According to DFT (LDA), KNbO3 with the perovskite structure ((001) epitaxial film at a biaxial misfit strain of -2%, P4mm phase, pseudocubic axes chosen so that a ≤ b) (remark: not checked against measurements) has a mean polar displacement of Nb along a of 0.000 Å, a mean polar displacement of Nb along b of 0.000 Å and a mean polar displacement of Nb along c of 0.183 Å.